Calculated properties

PBE+D3(BJ) predicts that Re2S3Te [P3m1] has a DOS within ~0.2 eV of E<sub>F</sub> of 0.706 states/eV per atom, a spin polarisation of the electronic states near the Fermi level of 18.87 % and a highest spin moment of any atom of 0.405 Bohr magnetons.
LDA gives monoclinic LaYSc<sub>2</sub>O<sub>6</sub> [Cm] a m<sub>h</sub>* (harmonic average over directions) of 1.786 m₀.
GGA-PBEsol gives rhombohedral In<sub>6</sub>TeO<sub>12</sub> [R-3] (remark: doubtful) a mean distance d<sub>avg</sub> of the 6 nearest atoms from the Te site of 1.958 Å.
GGA-PBEsol predicts that ScGaB2N4 [Amm2] (+1% uniaxial strain along [010], other dimensions held) has a nearest-neighbor distance averaged over all atoms of 1.723 Å, a minimum first-shell distance around B of 1.595 Å and a largest B–ligand distance in the first coordination shell of 1.721 Å.
GGA-PBEsol predicts that monoclinic CrMoN<sub>2</sub> [Cm] ((100)-plane biaxial strain: +1.2%) has a volume of 9.1 A^3/atom.
r²SCAN gives monoclinic ordered NiSi<sub>0.25</sub>Ge<sub>0.75</sub> [Pm] (under +3.6% shear between [001] and [100]) a DOS within ~0.2 eV of E<sub>F</sub> of 0.267 states/eV per atom.
HSE06@PBE predicts that YInAl2O6 [R32] has a calculated bandgap of 3.95 eV.
PBE+U gives Ba2GdRuO6 [C2/m] a total magnetic moment per atom of 0.00 μB per atom.
GGA-PBE predicts that Ga2Al2N3As [P3m1] (+2.4% shear strain between [0001] and [1-100]) has a nearest-neighbor distance averaged over all atoms of 1.992 Å, a minimum first-shell distance around Ga of 1.985 Å and a largest Ga–ligand distance in the first coordination shell of 2.030 Å.
GGA-PBE gives trigonal ordered Ga<sub>0.75</sub>Al<sub>0.25</sub>N [P3m1] a theoretical density of 5.282 g/cm³, a nearest-neighbor distance averaged over all atoms of 1.942 Å, an a-axis lattice constant of 3.195 Å, a unit cell dimension c of 10.39 Å and a mean distance d<sub>avg</sub> of the 4 nearest atoms from the Ga site of 1.964 Å.
When Ta2O5 (phase not stated) is measured, the static permittivity is 24 (approximate value). GGA-PBEsol predicts that Ta2O5 [Cmmm] (remark: doubtful) has a static ε<sub>r</sub> of 114.3.
r²SCAN predicts that α-CoSO<sub>4</sub> (without spin polarization) has an E − E(FM start) of 1651 meV per Co atom.
PW91 predicts that tetragonal ordered W<sub>0.75</sub>Mo<sub>0.25</sub>O<sub>3</sub> [I4mm] ((001)-plane biaxial strain: -3%) (remark: doubtful: the gap is so narrow that the bands may be inverted) has a m<sub>h</sub>* (harmonic average over directions) of 1.514 m₀.
non-SCC DFTB+LJ (tight binding) predicts that a 2D sheet of MoS<sub>2</sub> (strained +2.4% along both in-plane axes) has a lowest optical-branch frequency at the BZ center (negative for an imaginary mode) of 479.5 cm-1.
MACE-MPA-0 (machine-learned potential) gives CoPt2NiSi4 [Pm] (remark: without LO-TO splitting) a highest optical phonon frequency at Γ of 382 cm-1.
GGA-PBE gives tetragonal ordered Sc<sub>0.5</sub>Al<sub>0.5</sub>N [P4/mmm] a calculated minimum direct band gap of 0.697 eV.
As measured, unstrained AgCl (Fm-3m) has a C11 of 60.1 GPa (single crystal, 293 K, ultrasonic). As measured, unstrained AgCl (NaCl structure, Fm-3m) has a C44 of 6.25 GPa (single crystal, 298 K). As measured, unstrained AgCl (NaCl type, Fm-3m) has a C12 of 36.2 GPa (single crystal, 298 K). PET-OMat-S (machine-learned potential) gives rock-salt AgCl [Fm-3m] (on the lattice of AgBr) a C<sub>11</sub> of 16.36 GPa, a C<sub>12</sub> of 25.77 GPa and a C<sub>44</sub> of 10.00 GPa.
MACE-MPA-0 (machine-learned potential) gives trigonal LaGdO<sub>3</sub> [P3m1] a volume of 15.5 A^3/atom.
GGA-PBE predicts that trigonal ordered W<sub>0.5</sub>Mo<sub>0.5</sub>N [P-3m1] has a DOS within ~0.2 eV of E<sub>F</sub> of 0.441 states/eV per atom and an average v<sub>F</sub> of 7.306 10⁵ m/s.
GGA-PBE gives δ-WN a DOS within ~0.2 eV of E<sub>F</sub> of 0.529 states/eV per atom and an average v<sub>F</sub> of 6.906 10⁵ m/s.
rVV10 predicts that monoclinic WPtSe<sub>4</sub> [P2/m] has an enthalpy of formation of -0.17 eV/atom.
r²SCAN gives tetragonal TaWN<sub>2</sub> [P4/mmm] an enthalpy of formation of -0.36 eV/atom.
GGA-PBEsol predicts that orthorhombic Ag<sub>3</sub>Cu<sub>3</sub>Sn<sub>2</sub> [Pmm2] ((100)-plane biaxial strain: -1%) has a DOS within ~0.2 eV of E<sub>F</sub> of 0.265 states/eV per atom, a strain energy of 1.348 meV per atom and an average of the two in-plane principal stresses (tension taken as positive) of -1.341 GPa.
r2SCAN+D3(BJ) predicts that SrCd2As2 [P-3m1] (-1.2% biaxial strain in the (0001) plane) has a calculated bandgap of 0.78 eV.
Experiment gives NaNO2 (Imm2) a formation enthalpy of -358 kJ/mol (298 K). PBEsol+D3(BJ) gives ferroelectric NaNO<sub>2</sub> (remark: doubtful: it includes the strain energy of another functional's geometry) an enthalpy of formation of -0.99 eV/atom.
LDA gives PbGeF8 [C2/m] (on the lattice of SnGeF8) a calculated bandgap of 2.30 eV.
GGA-PBE gives rhombohedral Cu<sub>2</sub>PI [R-3m] (fixed Mn<sub>2</sub>PI cell) a calculated bandgap of 0.00 eV.
SevenNet-l3i5 (machine-learned potential) predicts that cubic Cd<sub>4</sub>TeO<sub>7</sub> [F-43m] (remark: without LO-TO splitting) has a highest optical phonon frequency at Γ of 624 cm-1.
GGA-PBEsol gives trigonal AuCuAl<sub>2</sub> [P-3m1] (remark: without LO-TO splitting) a highest optical phonon frequency at Γ of 271 cm-1.
GGA-PBE predicts that rhombohedral Li<sub>8</sub>HfO<sub>6</sub> [R-3] has a calculated minimum direct band gap of 5.354 eV.
r²SCAN gives hexagonal NbSiC<sub>2</sub> [P6<sub>3</sub>mc] (at p = 20 GPa) a volume of 11.3 A^3/atom.
LDA gives In3GaSe4 [I-42m] a volume of 24.5 A^3/atom.